## tetragonal Ga₄GeSb₂Te (I4̄2m)
r²SCAN+rVV10 results
frequency of the highest phonon mode: 278 1/cm
maximum longitudinal phonon frequency at the Gamma point: 278 1/cm
average phonon wavenumber: 150 1/cm
Θ_D from the first moment of the phonon DOS: 287 K
largest gap in the vibrational density of states (VDOS): 16 1/cm
zero-point energy (ZPE): 27.9 meV per atom

## B19 VPt, evaluated at temperature T = 600 K
r²SCAN results
median velocity of phonons carrying heat along the best-conducting direction: 2.1 km/s
median relaxation time of heat-carrying phonons along the highest-κ direction: 5.7 ps

## hexagonal sodium tricyanomelaminate trihydrate (P6̄2c)
r²SCAN+rVV10 results
rms vibrational amplitude of sodium along a single axis at T = 0 K: 0.070 angstrom
rms vibrational amplitude of carbon along a single axis at T = 0 K: 0.059 angstrom
rms vibrational amplitude of oxygen along a single axis at T = 0 K: 0.079 angstrom
rms vibrational amplitude of nitrogen along a single axis at T = 0 K: 0.067 angstrom
rms vibrational amplitude of hydrogen along a single axis at T = 0 K: 0.151 angstrom

## hexagonal Ba₂Zn₂As₂O (P6₃/mmc)
r²SCAN results
high-frequency dielectric constant ε_∞: 9.83
phonon contribution to the static permittivity: 9.57
n: 3.14
n_max − n_min: 0.713
optical reflectivity at photon energies below E_g: 0.267
electronic polarizability: 29.0 Å³ per formula unit

## cubic RbEu₃F₁₀ (Fm3̄m)
HSE results
high-frequency dielectric constant ε_∞: 2.38
n: 1.54
n_max − n_min: 0.000
optical reflectivity at photon energies below E_g: 0.046
electronic polarizability: 15.6 Å³ per formula unit

## Cu2HgSiS4 (I-42m)
HSE06 with spin–orbit coupling results
S_a (undoped, 900 K): -569 uV/K
intrinsic Seebeck coefficient along the c axis at 900 K: -417 uV/K

## orthorhombic AuAlSe₂ (Ibam), evaluated at temperature T = 600 K
r²SCAN+rVV10 results
50% quantile of the κ_L-weighted phonon frequency distribution: 34 1/cm
90% quantile of the κ_L-weighted phonon frequency distribution: 151 1/cm

## Sr2Rh (Fm-3m)
r²SCAN results
remark: has imaginary modes
largest imaginary phonon frequency: -32 1/cm
frequency of the highest phonon mode: 149 1/cm

## rhombohedral Sb₂Se₂S (R3m)
r²SCAN+rVV10 results
heat of formation: -0.25 eV/atom

## Hf2ZrN (Cmmm)
PBEsol with spin–orbit coupling results
phonon energy at which the cumulative resistivity at 77 K reaches 50% of its total: 16 meV

## trigonal Ba₃Sc₂MoO₉ (P3̄m1), conduction-band electrons
HSE06 with spin–orbit coupling results
absolute Seebeck coefficient S(T = 300 K) at doping level N = 1e+18 cm⁻³: -690 uV/K
absolute Seebeck coefficient S(T = 300 K) at doping level N = 1e+19 cm⁻³: -492 uV/K
absolute Seebeck coefficient S(T = 300 K) at doping level N = 1e+20 cm⁻³: -296 uV/K
absolute Seebeck coefficient S(T = 300 K) at doping level N = 1e+21 cm⁻³: -117 uV/K

## orthorhombic Ca₄N₂S (Cmcm), evaluated at temperature T = 600 K
r²SCAN results
phononic part of the thermal conductivity: 2.2 W/m-K
monoisotopic lattice thermal conductivity: 2.2 W/m-K
lattice thermal conductivity of a polycrystal with 100 nm grains: 2.0 W/m-K
thermal diffusivity due to phonons: 1.1 mm²/s
volumetric specific heat at constant volume: 2.12 MJ/(m³ K)
heat-capacity-weighted anharmonic linewidth-to-frequency ratio in percent: 5.9